Simulation summary

Task: estimate the vdW-DF-C09 result for AuIn4Pd3 (P3m1, no. 156) (at the lattice parameters of AuCu3In4).
Answer: density of electronic states g(E) within roughly 0.2 eV on either side of the Fermi level 0.327 states/eV per atom

Task: estimate the rev-vdW-DF2 result for GeSc2Te4 (R3m).
Answer: density of electronic states g(E) within roughly 0.2 eV on either side of the Fermi level 0.218 states/eV per atom

Q: What does WC give for ordered Zr0.5Ti0.5Si (Pmm2, no. 25)?
A: The density of electronic states g(E) within roughly 0.2 eV on either side of the Fermi level is 0.530 states/eV per atom and the ⟨vF⟩ is 4.232 10⁵ m/s.

Q: What does optB88-vdW give for HfO6SrTi2 (R32, no. 155) (pressure: 6 GPa)?
A: The density of electronic states g(E) within roughly 0.2 eV on either side of the Fermi level is 0.442 states/eV per atom, the spin polarization near the Fermi level is 37.01 % and the largest single-site spin moment (m_max) is 0.538 μB.

Task: estimate the PBE+SOC result for C2SiTa (P-4m2, no. 115).
Answer: density of electronic states g(E) within roughly 0.2 eV on either side of the Fermi level 0.545 states/eV per atom and ⟨vF⟩ 3.729 10⁵ m/s

Q: What does revTPSS give for Al2Cu (P-3m1, no. 164) ((11-20) in-plane biaxial strain of +4.5%, no out-of-plane cell relaxation)?
A: The density of electronic states g(E) within roughly 0.2 eV on either side of the Fermi level is 0.264 states/eV per atom and the ⟨vF⟩ is 10.26 10⁵ m/s.

Q: What does PW91+SOC give for BaSi2 (P6/mmm, no. 191)?
A: The density of electronic states g(E) within roughly 0.2 eV on either side of the Fermi level is 0.591 states/eV per atom.

Task: estimate the DFT-LDA result for PtTe4V (P2/m, no. 10) (+1.5% biaxial strain parallel to (100)).
Answer: density of electronic states g(E) within roughly 0.2 eV on either side of the Fermi level 0.712 states/eV per atom, spin polarization near the Fermi level 54.70 % and largest single-site spin moment (m_max) 1.642 μB

Task: estimate the GGA-PBEsol result for Co2Fe5NiPd2 (Amm2, no. 38) (uniaxially strained by +2% along [100]).
Answer: density of electronic states g(E) within roughly 0.2 eV on either side of the Fermi level 0.874 states/eV per atom, spin polarization near the Fermi level -65.91 %, largest single-site spin moment (m_max) 2.802 μB, total energy per atom referenced to zero strain 2.434 meV/atom and uniaxial stress (tension positive) 2.868 GPa

Q: What does r2SCAN meta-GGA give for CoGe4NiPd2 (Pm, no. 6) (pressure: 9 GPa)?
A: The density of electronic states g(E) within roughly 0.2 eV on either side of the Fermi level is 0.267 states/eV per atom.

Task: estimate the LDA+SOC result for ordered Ta0.5Nb0.5C (P-6m2, no. 187).
Answer: density of electronic states g(E) within roughly 0.2 eV on either side of the Fermi level 0.410 states/eV per atom and ⟨vF⟩ 4.332 10⁵ m/s

Task: estimate the GGA-PBE result for Y3ScCu4 (Im-3m) (+1% biaxial strain in the (111) plane, other dimensions held).
Answer: density of electronic states g(E) within roughly 0.2 eV on either side of the Fermi level 0.670 states/eV per atom, total energy per atom referenced to zero strain 2.162 meV/atom and average in-plane normal stress (+ tensile, − compressive) 1.653 GPa

Q: What does GGA-PBEsol give for C3Ge5Si2 (Cm, no. 8) (pressure: 8 GPa)?
A: The density of electronic states g(E) within roughly 0.2 eV on either side of the Fermi level is 0.279 states/eV per atom.

Task: estimate the RPBE result for Ga (Cmce) (-3.6% biaxial strain in the (001) plane).
Answer: density of electronic states g(E) within roughly 0.2 eV on either side of the Fermi level 0.248 states/eV per atom, total energy per atom referenced to zero strain 15.10 meV/atom and average in-plane normal stress (+ tensile, − compressive) -3.339 GPa

Task: estimate the RPBE result for δ2-MoN (+0.75% biaxial strain parallel to (0001)).
Answer: density of electronic states g(E) within roughly 0.2 eV on either side of the Fermi level 0.471 states/eV per atom and ⟨vF⟩ 6.978 10⁵ m/s

Task: estimate the DFT-LDA result for CSeSi2Te5 (P3m1, no. 156) (remark: doubtful).
Answer: density of electronic states g(E) within roughly 0.2 eV on either side of the Fermi level 0.150 states/eV per atom